{"compound": "bilayer of a-HfO₂ on top of a-In₃GaZn₂O₈", "system": "O atom (bonded to 1 In at 2.02 Å and 2 Hf at 2.05 to 2.17 Å; 2.3 Å from the defect's centre; 0.3 Å into the amorphous In3GaZn2O8 from the interface) at an O vacancy (charge +2; 0.7 Å into the amorphous In3GaZn2O8 from the interface) in a stack", "method": "HSE06 hybrid DFT", "remark": "one small model of the interface", "IAO atomic charge of oxygen in the electronic ground state [e]": -0.80}